We ran SevenNet-l3i5 (machine-learned potential) on TaCo2B2 (space group I4/mmm) (-0.75% biaxial strain in the (110) plane) (remark: without LO-TO splitting) and found that its highest zone-center phonon frequency is 823 cm⁻¹.
We ran PET-OMAD-S (machine-learned potential) on HfPt<sub>2</sub>Cu (space group I4/mmm) (remark: without LO-TO splitting) and found that its highest zone-center phonon frequency is 173 cm⁻¹.
When BaSr<sub>3</sub>O<sub>4</sub> (space group Pm-3m) (under biaxial strain of -2% in the (001) plane) is calculated with r2SCAN (remark: without LO-TO splitting), the highest zone-center phonon frequency is 329 cm⁻¹.
We ran EAM (force field) on CoAl (cobalt monoaluminide) (space group Pmmn) (remark: doubtful: it relaxed to a cell whose proportions differ from the given one's by over 8%; without LO-TO splitting) and found that its highest zone-center phonon frequency is 304 cm⁻¹.